Cu6Sn5(010) (space group C2/c, monoclinic) by RPBE → vacuum work function 4.1 eV
Sr3Ca2As3(11-20) (space group P63/mcm, hexagonal) by r2SCAN+rVV10 → vacuum work function 2.8 eV